At the r2SCAN+rVV10 level, K2NpPuBr8 (P-1) shows an electron density of states mass of 17 m_e, an effective density of conduction states at 300 K of 1.7e+21 per cm³, a distance to the next conduction band of its spin of 0.15 eV, a distance to the conduction bottom of the other spin of 1.63 eV, a hole mass of 49 m_e and a hole density of states mass of 9.3 m_e.

At the r2SCAN+U level, N2 Ni1 O6 (Pmn2_1) shows an electron density of states mass of 7.7 m_e, an effective density of conduction states at 300 K of 5.4e+20 per cm³, a distance to the next conduction band of its spin of 0.00 eV, a hole mass of 4.2 m_e, a hole density of states mass of 11 m_e and an effective density of valence states at 300 K of 8.8e+20 per cm³.

At the r2SCAN+U level, Ba1 Cr1 F6 (C2/m) shows an electron density of states mass of 10 m_e, an effective density of conduction states at 300 K of 8.3e+20 per cm³, a distance to the next conduction band of its spin of 2.50 eV, a distance to the conduction bottom of the other spin of 1.50 eV, a hole mass of 6.8 m_e and a hole density of states mass of 4.4 m_e.

According to r2SCAN+U, BaMn3Fe3O11 (Cmcm) has an electron density of states mass of 2.4 m_e, an effective density of conduction states at 300 K of 9.1e+19 per cm³, a distance to the next conduction band of its spin of 0.00 eV, a distance to the conduction bottom of the other spin of 0.51 eV, a hole mass of 3.3 m_e and a hole density of states mass of 3.6 m_e.

At the DFT (r2SCAN) level, Ge1 O8 W1 Y2 (I-4) shows an electron density of states mass of 5.5 m_e, an effective density of conduction states at 300 K of 3.2e+20 per cm³, a distance to the next conduction band of 0.79 eV, a hole mass of 5.2 m_e, a hole density of states mass of 14 m_e and an effective density of valence states at 300 K of 1.3e+21 per cm³.

At the r2SCAN+rVV10 level, Cl1 F2 Ge1 Rb1 (P2_1/m) shows an electron density of states mass of 3.5 m_e, an effective density of conduction states at 300 K of 1.7e+20 per cm³, a distance to the next conduction band of 0.31 eV, a hole mass of 1.1 m_e, a hole density of states mass of 3.3 m_e and an effective density of valence states at 300 K of 1.5e+20 per cm³.

According to r2SCAN+rVV10, RbAgPuCl5 (C2/c) has an electron density of states mass of 13 m_e, an effective density of conduction states at 300 K of 1.2e+21 per cm³, a distance to the next conduction band of its spin of 0.00 eV, a distance to the conduction bottom of the other spin of 1.60 eV, a hole density of states mass of 24 m_e and an effective density of valence states at 300 K of 2.9e+21 per cm³.

According to DFT (r2SCAN), Zn4TeSe2S (I-42m) has an electron density of states mass of 0.14 m_e, an effective density of conduction states at 300 K of 1.3e+18 per cm³, a distance to the next conduction band of 1.23 eV, a hole mass of 0.68 m_e, a hole density of states mass of 0.82 m_e and an effective density of valence states at 300 K of 1.9e+19 per cm³.

According to DFT (r2SCAN), Ag3 O4 V1 (Pmn2_1) has an electron density of states mass of 1.1 m_e, an effective density of conduction states at 300 K of 2.9e+19 per cm³, a distance to the next conduction band of 1.46 eV, a hole mass of 1.9 m_e, a hole density of states mass of 3.4 m_e and an effective density of valence states at 300 K of 1.6e+20 per cm³.

At the r2SCAN+rVV10 level, Pb4 S3 Se1 (R-3m) shows an electron density of states mass of 0.43 m_e, an effective density of conduction states at 300 K of 7e+18 per cm³, a distance to the next conduction band of 1.31 eV, a hole mass of 0.16 m_e, a hole density of states mass of 0.31 m_e and an effective density of valence states at 300 K of 4.4e+18 per cm³.

At the r2SCAN+U level, Mg2 Nb1 O6 V1 (R3) shows an electron density of states mass of 12 m_e, an effective density of conduction states at 300 K of 1.1e+21 per cm³, a distance to the next conduction band of its spin of 0.40 eV, a hole mass of 5.7 m_e, a hole density of states mass of 8.6 m_e and an effective density of valence states at 300 K of 6.3e+20 per cm³.

According to DFT (r2SCAN), Am1 Ca1 O8 V2 (I-4m2) has an electron density of states mass of 18 m_e, an effective density of conduction states at 300 K of 1.9e+21 per cm³, a distance to the next conduction band of its spin of 0.00 eV, a distance to the conduction bottom of the other spin of 1.95 eV, a hole mass of 5.5 m_e and a hole density of states mass of 4.6 m_e.

According to DFT (r2SCAN), AlOF (Pnma) has an electron density of states mass of 0.46 m_e, an effective density of conduction states at 300 K of 7.9e+18 per cm³, a distance to the next conduction band of 1.90 eV, a hole mass of 3.3 m_e, a hole density of states mass of 6.7 m_e and an effective density of valence states at 300 K of 4.3e+20 per cm³.

At the DFT (r2SCAN) level, wurtz-stannite Cu2HgSiS4 shows an electron density of states mass of 0.22 m_e, an effective density of conduction states at 300 K of 2.6e+18 per cm³, a distance to the next conduction band of 0.49 eV, a hole mass of 1.1 m_e, a hole density of states mass of 1.5 m_e and an effective density of valence states at 300 K of 4.5e+19 per cm³.

According to DFT (r2SCAN), Mg1 O8 S2 Sn1 (C2/m) has an electron density of states mass of 2.5 m_e, an effective density of conduction states at 300 K of 9.8e+19 per cm³, a distance to the next conduction band of 0.68 eV, a hole mass of 2.2 m_e, a hole density of states mass of 3.8 m_e and an effective density of valence states at 300 K of 1.9e+20 per cm³.

At the r2SCAN+U level, Mn2Ge3O8 (C2/m) shows an electron density of states mass of 0.34 m_e, an effective density of conduction states at 300 K of 5e+18 per cm³, a distance to the next conduction band of its spin of 1.92 eV, a hole mass of 2.9 m_e, a hole density of states mass of 4.0 m_e and an effective density of valence states at 300 K of 2e+20 per cm³.

According to r2SCAN+rVV10, Cs4 La3 S8 Y1 (R-3m) has an electron density of states mass of 0.98 m_e, an effective density of conduction states at 300 K of 2.4e+19 per cm³, a distance to the next conduction band of 0.01 eV, a hole mass of 1.5 m_e, a hole density of states mass of 3.4 m_e and an effective density of valence states at 300 K of 1.6e+20 per cm³.

At the r2SCAN+U level, Co1 O4 P1 (Pca2_1) shows an electron density of states mass of 5.1 m_e, an effective density of conduction states at 300 K of 2.9e+20 per cm³, a distance to the next conduction band of its spin of 0.00 eV, a distance to the conduction bottom of the other spin of 0.07 eV, a hole mass of 20 m_e and a hole density of states mass of 16 m_e.

According to r2SCAN+rVV10, H1 P1 Rb1 Se3 (C2/m) has an electron density of states mass of 0.57 m_e, an effective density of conduction states at 300 K of 1.1e+19 per cm³, a distance to the next conduction band of 0.09 eV, a hole mass of 0.92 m_e, a hole density of states mass of 2.0 m_e and an effective density of valence states at 300 K of 7.3e+19 per cm³.

At the r2SCAN+U level, Ce1 Cl6 Cs1 Pd1 (C2) shows an electron density of states mass of 11 m_e, an effective density of conduction states at 300 K of 9e+20 per cm³, a distance to the next conduction band of its spin of 0.00 eV, a hole density of states mass of 24 m_e, an effective density of valence states at 300 K of 3e+21 per cm³ and a distance to the next valence band of its spin of 0.96 eV.

According to r2SCAN+rVV10, CsCuHgSe2 (Cmme) has an electron density of states mass of 0.33 m_e, an effective density of conduction states at 300 K of 4.8e+18 per cm³, a distance to the next conduction band of 0.12 eV, a hole mass of 1.0 m_e, a hole density of states mass of 1.0 m_e and an effective density of valence states at 300 K of 2.5e+19 per cm³.

At the r2SCAN+rVV10 level, C14H10O5 (C2/c) shows an electron density of states mass of 6.8 m_e, an effective density of conduction states at 300 K of 4.4e+20 per cm³, a distance to the next conduction band of 0.00 eV, a hole mass of 23 m_e, a hole density of states mass of 11 m_e and an effective density of valence states at 300 K of 8.9e+20 per cm³.

According to DFT (r2SCAN), Ca5Ta4O15 (P-3m1) has an electron density of states mass of 1.7 m_e, an effective density of conduction states at 300 K of 5.5e+19 per cm³, a distance to the next conduction band of 0.00 eV, a hole mass of 2.3 m_e, a hole density of states mass of 2.0 m_e and an effective density of valence states at 300 K of 7.2e+19 per cm³.

At the r2SCAN+rVV10 level, Ce1 Cu1 Ra1 S3 (Cmcm) shows an electron density of states mass of 0.67 m_e, an effective density of conduction states at 300 K of 1.4e+19 per cm³, a distance to the next conduction band of its spin of 0.42 eV, a hole density of states mass of 30 m_e, an effective density of valence states at 300 K of 4e+21 per cm³ and a distance to the next valence band of its spin of 0.00 eV.

At the DFT (r2SCAN) level, Ac2TiN3H (Immm) shows an electron density of states mass of 1.3 m_e, an effective density of conduction states at 300 K of 3.7e+19 per cm³, a distance to the next conduction band of 1.06 eV, a hole mass of 0.63 m_e, a hole density of states mass of 1.0 m_e and an effective density of valence states at 300 K of 2.6e+19 per cm³.

At the r2SCAN+U level, Ra2CoB6O12 (R-3) shows an electron density of states mass of 21 m_e, an effective density of conduction states at 300 K of 2.4e+21 per cm³, a distance to the next conduction band of its spin of 0.76 eV, a distance to the conduction bottom of the other spin of 0.70 eV, a hole mass of 14 m_e and a hole density of states mass of 7.0 m_e.

At the r2SCAN+U+rVV10 level, VCl3·6H2O (P21/c) shows an electron density of states mass of 9.4 m_e, an effective density of conduction states at 300 K of 7.2e+20 per cm³, a distance to the next conduction band of its spin of 0.00 eV, a distance to the conduction bottom of the other spin of 1.26 eV, a hole mass of 12 m_e and a hole density of states mass of 4.9 m_e.

At the r2SCAN+rVV10 level, I6 K2 Re1 (P2_1/c) shows an electron density of states mass of 2.3 m_e, an effective density of conduction states at 300 K of 8.5e+19 per cm³, a distance to the next conduction band of its spin of 0.11 eV, a hole mass of 3.1 m_e, a hole density of states mass of 3.3 m_e and an effective density of valence states at 300 K of 1.5e+20 per cm³.

According to DFT (r2SCAN), Ba2 Cu2 S5 U1 (C2/m) has an electron density of states mass of 4.5 m_e, an effective density of conduction states at 300 K of 2.4e+20 per cm³, a distance to the next conduction band of its spin of 0.08 eV, a distance to the conduction bottom of the other spin of 0.33 eV, a hole mass of 2.1 m_e and a hole density of states mass of 2.5 m_e.

According to DFT (r2SCAN), O3 Pm2 (Ia-3) has an electron density of states mass of 0.54 m_e, an effective density of conduction states at 300 K of 1e+19 per cm³, a distance to the next conduction band of 0.47 eV, a hole mass of 6.0 m_e, a hole density of states mass of 14 m_e and an effective density of valence states at 300 K of 1.3e+21 per cm³.

At the DFT (r2SCAN) level, O9 Pb3 Ti1 Zr2 (Cm) shows an electron density of states mass of 2.0 m_e, an effective density of conduction states at 300 K of 7e+19 per cm³, a distance to the next conduction band of 0.20 eV, a hole mass of 0.75 m_e, a hole density of states mass of 0.88 m_e and an effective density of valence states at 300 K of 2.1e+19 per cm³.

According to r2SCAN+rVV10, Ga1 Nb4 Se4 Te4 (F-43m) has an electron density of states mass of 0.96 m_e, an effective density of conduction states at 300 K of 2.4e+19 per cm³, a distance to the next conduction band of its spin of 0.30 eV, a distance to the conduction bottom of the other spin of 0.06 eV, a hole mass of 4.2 m_e and a hole density of states mass of 4.0 m_e.